We ran r2SCAN on rhombohedral KO<sub>3</sub>Ru [R-3c] and found that its V/N is 15 Å³/atom.
We ran r2SCANh on tetragonal BeGe<sub>2</sub>N<sub>4</sub>Zn [P-42m] and found that its V/N is 10 Å³/atom.
When rhombohedral MnS<sub>6</sub>Tl<sub>2</sub> [R-3] is calculated with r2SCAN, the V/N is 22 Å³/atom.
When orthorhombic Hf<sub>3</sub>Ni<sub>2</sub>Ru<sub>2</sub>Si<sub>4</sub> [Imm2] is calculated with r2SCAN, the V/N is 15 Å³/atom.
When orthorhombic CsF<sub>6</sub>GaZn [Imma] is calculated with HSE06, the V/N is 16 Å³/atom.
We ran r2SCAN on monoclinic Li<sub>8</sub>O<sub>10</sub>Sb<sub>2</sub> [Pc] and found that its V/N is 9 Å³/atom.
We ran r2SCAN on tetragonal As<sub>2</sub>Pd<sub>2</sub>Sr [I4/mmm] and found that its V/N is 20 Å³/atom.
We ran r2SCAN on trigonal Ge<sub>3</sub>Mn<sub>2</sub> [P-3m1] and found that its V/N is 17 Å³/atom.